Computed values

With rev-vdW-DF2//r2SCAN+rVV10, we obtain for copper (110) surface, bare before adsorption, with 2.8 × 10¹⁴ H atoms/cm² adsorbed (0.72 nm² surface cell) (remark: r2SCAN+rVV10 missed its lab check on level shifts) a vacuum level relative to the Fermi level of 4.70 eV and a work function shift with respect to the unmodified surface of -0.02 eV.
Calculations on NH$_{3}$* on Co/Si-terminated CoSi$_{2}$(110) (surface cell area 1.21 nm²) with rev-vdW-DF2 (remark: at best metastable in rev-vdW-DF2; a forced packing, past saturation; the program warned about an electronic state) yield a WF at 7.4 per nm² of 2.40 eV and a mean Bader charge per adsorbate at 7.4 per nm² of -0.13 e.
Calculations on a freestanding [001]-oriented nanowire, 0.48 nm in diameter, of Ni$_{2}$Si [Pnma] (12-atom Ni$_{8}$Si$_{4}$ repeat unit) with RPBE on rescaled r2SCAN geometries (remark: this method missed its lab check on elements' work functions) yield a workfunction ϕ of 4.55 eV.
Calculations on a freestanding [110]-oriented nanowire, 0.55 nm in diameter, of Mo$_{2}$N [I4$_{1}$/amd] (12-atom Mo$_{8}$N$_{4}$ repeat unit) with RPBE on rescaled r2SCAN geometries (remark: this method missed its lab check on elements' work functions; partly reconstructed from the ideal cut; counted from a Fermi level inside its gap) yield a workfunction ϕ of 3.79 eV.
With r²SCAN, we obtain for a freestanding 0.85 nm (001) film of TiSi$_{2}$ [Fddd] (4-atomic-layer slab, axes chosen so that a < b < c) (remark: this method missed its lab check on elements' work functions) a workfunction ϕ of 3.63 eV.
With RPBE//r2SCAN+rVV10, we obtain for rhodium (100) surface, bare before adsorption, with 27.9 × 10¹⁴ O atoms/cm² adsorbed (1.15 nm² surface cell) (remark: a rebuilt layer, which a real surface needn't reach; r2SCAN+rVV10 missed its lab check on level shifts) a vacuum level relative to the Fermi level of 6.73 eV and a work function shift with respect to the unmodified surface of 1.81 eV.
Calculations on OH(ads) on Mo(111) (surface cell area 1.2 nm²) with rev-vdW-DF2 (remark: the surface itself rearranges; at best metastable in rev-vdW-DF2) yield a WF at 14.1 per nm² of 4.17 eV and a mean Bader charge per adsorbate at 14.1 per nm² of -0.58 e.
Calculations on an adlayer of chd on Ru/Si-terminated CsCl-type RuSi(110) (1.7 nm² cell, chd: 1,3-cyclohexadiene) with rev-vdW-DF2 yield a WF at 0.6 per nm² of 4.54 eV, a mean Bader charge per adsorbate at 0.6 per nm² of -0.17 e, a WF at 1.2 per nm² of 4.12 eV, a mean Bader charge per adsorbate at 1.2 per nm² of -0.23 e, a WF at 1.8 per nm² of 3.76 eV and a mean Bader charge per adsorbate at 1.8 per nm² of -0.27 e.
With rev-vdW-DF2, we obtain for CH$_{3}$C/IrSi(011), Si-terminated (axes b < a < c) (surface cell area 1.57 nm²) a WF at 0.6 per nm² of 4.54 eV, a mean Bader charge per adsorbate at 0.6 per nm² of -0.10 e, a WF at 2.5 per nm² of 4.41 eV and a mean Bader charge per adsorbate at 2.5 per nm² of -0.86 e.
Calculations on a full inhibitor layer of aniline (bound by aniline → C6H6N* + ½ H2) on Ru(0001)-(2×2)-O (0.25 ML, hcp sites) (supercell area 1.76 nm², surface density 4.0 molecules per nm²) with r2SCAN+rVV10 (remark: some protons have moved) yield an electronic work function (eWF) of 3.37 eV.
Calculations on a freestanding [110]-oriented nanowire, 0.47 nm in diameter, of NiAl [Pm$\bar{3}$m] (6-atom Al$_{3}$Ni$_{3}$ repeat unit) with PBEsol on rescaled r2SCAN geometries (remark: this method missed its lab check on elements' work functions) yield a workfunction ϕ of 4.11 eV.
Calculations on atomic Ni overlayer on NiSi(111) with both Ni and Si exposed (surface cell area 1.16 nm²) with rev-vdW-DF2 (remark: the surface itself rearranges; at best metastable in rev-vdW-DF2; may be far too high, as forms that rebuild the surface were set aside) yield a WF at 18.1 per nm² of 5.00 eV, a mean Bader charge per adsorbate at 18.1 per nm² of -0.28 e, a WF at 23.3 per nm² of 4.80 eV and a mean Bader charge per adsorbate at 23.3 per nm² of -0.22 e.
Calculations on epitaxial Au strained to the in-plane lattice of Mo(110) (3 ML thick) with r2SCAN+rVV10 yield a vacuum level relative to the Fermi level of 5.33 eV, a nearest-neighbour distance between first-layer atoms and substrate Mo atoms of 2.85 angstrom, a Bader charge per atom in the first layer of -0.26 e, an abs(m$_{s}$) per atom in the topmost layer, Hirshfeld partitioning of 0.00 μ_B and a first moment of the top layer's d-projected DOS relative to E$_{F}$ of -3.69 eV.
Calculations on aluminum (111) surface, bare before adsorption, with 4.8 × 10¹⁴ I atoms/cm² adsorbed (0.83 nm² surface cell) with RPBE//r2SCAN+rVV10 (remark: r2SCAN+rVV10 missed its lab check on level shifts) yield a vacuum level relative to the Fermi level of 4.79 eV and a work function shift with respect to the unmodified surface of 0.77 eV.
With r²SCAN, we obtain for a free-standing 3.02 nm thick (111) film of W [Im-3m] (33 atomic layers) (remark: this method missed its lab check on elements' work functions) a workfunction ϕ of 4.22 eV.
With r2SCAN+rVV10, we obtain for free-standing graphene with a six-atom hole (one ring) (in a periodic sheet of 66 atoms) a work function of 4.36 eV.